GeSi$_{2}$O$_{6}$ [C222, orthorhombic], -1.5% (001) biaxial strain by DFT (PBEsol) -> average electron effective mass 0.66 m_e
Ni$_{3}$CoSi$_{4}$ [Pmc2$_{1}$, orthorhombic], +1.6% (001) biaxial strain by DFT (PBE) -> volume per atom 12 A^3/atom
Mg$_{4}$Cd$_{3}$O$_{7}$ [Imm2, orthorhombic], +0.5% [010] uniaxial strain by PET-OMat-S (machine-learned potential) -> volume per atom 14 A^3/atom
Mo$_{3}$Ti [Cmmm, orthorhombic] by DFT (PBEsol) -> average DOS within approximately ±0.2 eV of the Fermi level 0.874 states/eV per atom, average electron speed at the Fermi level 4.554 10⁵ m/s, G$_{VRH}$ 93.64 GPa, E$_{VRH}$ 247.5 GPa, VRH Poisson's ratio 0.322, polycrystalline P-wave velocity 6.266 km/s
Fe$_{2}$CuAuAs$_{2}$ [P$\bar{4}$m2, tetragonal] by PET-OMat-S (machine-learned potential) (remark: without LO-TO splitting) -> highest phonon wavenumber at q = 0 (without LO–TO splitting) 253 cm-1
Mo$_{3}$TiS$_{5}$Te$_{3}$ [P3m1, trigonal] by rev-vdW-DF2 -> heat of formation -0.7 eV atom⁻¹
MoW$_{2}$ [P$\bar{3}$m1, trigonal], +3% (0001) biaxial strain by DFT (PBE) -> softest optical mode frequency at q = 0 (negative if unstable) 141.1 cm-1
SnInAg$_{9}$Au [P4mm, tetragonal], +1% [001] uniaxial strain by r2SCAN meta-GGA -> mean transverse strain ε$_{trans}$ -0.412 %